We ran hybrid DFT (HSE06) on a neutral missing Mg atom in CdMgZn2S4 (P3m1, #156) (calculated in a cell of 32 atoms) (remark: doubtful: the moment doesn't fit the electron count, so bands are partly filled on this k-mesh) and found that its calculated widest band gap in the vicinity of the Fermi level is 2.399 eV, its calculated highest occupied to lowest unoccupied eigenvalue gap is 0.000 eV, its net spin magnetization integrated over the cell is 1.012 μ_B and its highest spin moment of any atom is 0.263 μ_B.
We ran DFT-LDA on WMoSi4(010) surface (Cmmm, #65) (11.8 Å slab) (remark: doubtful: it includes the strain energy of another functional's geometry) and found that its surface energy γ is 2.72 J/m2.